DFT results

Q: What does vdW-DF-cx give for hexagonal close-packed platinum (remark: doubtful)?
A: The average Fermi velocity is 3.547 10⁵ m/s.

Q: What does SCAN give for MgPd3 (I4/mmm)?
A: The average Fermi velocity is 2.930 10⁵ m/s.

Task: estimate the PBEsol result for L12 SnNi3 (Pm-3m) (+1% biaxial strain in the (001) plane, other dimensions held).
Answer: average Fermi velocity 1.465 10⁵ m/s, energy relative to the unstrained structure 2.978 meV per atom and average in-plane stress (tensile positive) 3.969 GPa

Q: What does PBEsol give for hcp Co (P63/mmc) (remark: doubtful)?
A: The average Fermi velocity is 3.330 10⁵ m/s.

Q: What does r2SCAN give for Rh2CrCd (P4/mmm)?
A: The average Fermi velocity is 4.154 10⁵ m/s, the Poisson's ratio (Voigt–Reuss–Hill average) is 0.302, the longitudinal wave speed cL in a polycrystal is 5.438 km s⁻¹, the speed of sound (shear waves, polycrystal) is 2.898 km s⁻¹ and the Debye temperature ΘD from the average sound velocity is 396.2 K.

Q: What does PBEsol give for YLuBi2 (P4/mmm)?
A: The average Fermi velocity is 6.131 10⁵ m/s.

Task: estimate the optB86b-vdW result for mercuric telluride (P6_3/mmc) (at 0.5 GPa) (remark: doubtful).
Answer: average Fermi velocity 3.221 10⁵ m/s

Task: estimate the r2SCAN result for titanium (P6/mmm) (+1% uniaxial strain along [0001]).
Answer: average Fermi velocity 2.223 10⁵ m/s, energy relative to the unstrained structure 1.387 meV per atom and longitudinal stress in uniaxial tension (+) or compression (−) 2.451 GPa

Q: What does WC give for neptunium (P4/nmm) (remark: doubtful)?
A: The average Fermi velocity is 2.106 10⁵ m/s.

Task: estimate the LDA result for iodine (I4/mmm) (remark: doubtful).
Answer: average Fermi velocity 12.94 10⁵ m/s

Q: What does HSE06 give for Ga2ZnTa (P4/mmm) (on the lattice of TaZnAl2) (remark: doubtful)?
A: The average Fermi velocity is 6.504 10⁵ m/s.

Task: estimate the r2SCAN result for PtNi2Ti (P4/mmm) (+1.5% biaxial strain in the (001) plane).
Answer: average Fermi velocity 2.136 10⁵ m/s, energy relative to the unstrained structure 5.623 meV per atom and average in-plane stress (tensile positive) 4.753 GPa